DFT results

formula	case	theory	remark	stretched C-H bond length in the TS geometry (bond breaking) [angstrom]	magnitude of the imaginary vibrational wavenumber at the saddle point, slab kept rigid [cm-1]	net adsorbate charge at the transition state from Bader analysis [e]	ZPE correction to the forward barrier [eV]
reaction Mo(CH2CHCH2)Cp(CO)2* → Mo(cyclo[CCHCHCHCH])(CH2CHCH2)(CO)2* + H* on Mo(321) precovered with 10.8 O per nm²	1.67 nm² of surface per periodic cell	rev-vdW-DF2	the barrier may be far too high, as the path may not begin at the reactant's lowest pose	1.47	974	-1.64	-0.23